Formula; Case; Method; Remark; C_Q (e²qQ/h) of ¹⁷O [MHz]
amorphous-phase InGaZnO₄; "O atom (bonded to 2 In, 1 Ga and 1 Zn; 2.62 Å from the defect) at interstitial H (charge -1; as a hydroxyl; nearest metals Zn at 2.4 Å, Ga at 2.4 Å, Zn at 2.5 Å, In at 2.7 Å and In at 2.8 Å)"; LAK on r2SCAN geometries; "such values missed their lab check; a learned potential made the glass; metals trap two of the electrons, and in HSE06 such forms are almost never as stable as charge +1"; 2.58